Calculated properties

Within B3LYP-D4/C-PCM with no outer waters, aqueous [CoF(H2O)5]²⁺ (octahedral, singlet) is found to have a cobalt–fluorine bond length of 1.807 angstrom, a shortest bond distance between cobalt and an aqua ligand of 1.914 angstrom and a Co–H2O bond length (max) of 1.939 angstrom.